DFT results

formula & space group & functional & result \\
\hline
Eu2 Ni1 O6 W1 & No. 87 & r2SCAN & volume 12.1 Å³/atom \\
Au1 Hf3 N1 & No. 167 & PBE & net spin moment 0.00 μB per atom \\
Cl4 Cr1 Na2 & No. 14 & r2SCAN+U+rVV10 & ρ_calc 2.59 g/cm3; decomposition energy (negative if stable) 3 meV per atom \\
Hf2 N2 Nb1 & No. 139 & r2SCAN & ρ_calc 11.93 g/cm3; atomisation energy per atom 7.21 eV per atom; density of states at the Fermi level 0.37 per eV per atom \\